First-principles data

EAM (force field) predicts that Ti4Ag2Al9Fe intermetallic in No. 8 (closely spaced dopants) has an interaction energy of the pair (negative for attraction) of 0.178 eV.
hybrid DFT (HSE06) gives ReSi5N8 in No. 1 (dopants on mutually distant sites) (remark: doubtful: the reference from which the result counts may be unsound) an interaction energy of the pair (negative for attraction) of 0.402 eV.
MACE-MPA-0 (machine-learned potential) gives Zr5ScNbRh5 intermetallic in No. 1 (closely spaced dopants) an interaction energy of the pair (negative for attraction) of -0.105 eV.
DFT (r2SCAN) predicts that Al6Ga12O2N13As3 in No. 8 (closely spaced dopants) (remark: doubtful: the cells may differ in a second way, such as a distortion that only some of them made, so their differences needn't come from the stated change) has an interaction energy of the pair (negative for attraction) of -1.453 eV.
DFT (r2SCAN) gives Sn6Ge14As in No. 8 (closely spaced dopants) (remark: doubtful) an interaction energy of the pair (negative for attraction) of 0.077 eV.
MS-PBEl predicts that Ca2Sc2AlZn7 intermetallic in No. 6 (dopants on mutually distant sites) (remark: doubtful: it includes the strain energy of another functional's geometry) has an interaction energy of the pair (negative for attraction) of 0.001 eV.
MACE-MPA-0 (machine-learned potential) predicts that Rb2K4Tl2SeCl7 in P1 (middle pair) has an interaction energy of the pair (negative for attraction) of -0.363 eV.
DFT (PBEsol) gives ReMg7P4N12 in No. 1 (closely spaced dopants) an interaction energy of the pair (negative for attraction) of -2.509 eV.
SevenNet-0 (machine-learned potential) gives TiCo7Al8 in I4/mmm (close pair) an interaction energy of the pair (negative for attraction) of -0.129 eV.
PET-OMat-S (machine-learned potential) gives Rb6Ag3Cr3Se2Cl16 in P1 (close pair) an interaction energy of the pair (negative for attraction) of -1.216 eV.
r2SCAN+rVV10 predicts that Ga13Pb2Al10N25 (gallium lead aluminum nitride) in No. 1 (closely spaced dopants) has an interaction energy of the pair (negative for attraction) of -0.335 eV.
hybrid DFT (HSE06) gives In7GeN6As2 in P1 (close pair) (remark: doubtful: it includes the strain energy of another functional's geometry) an interaction energy of the pair (negative for attraction) of -0.240 eV.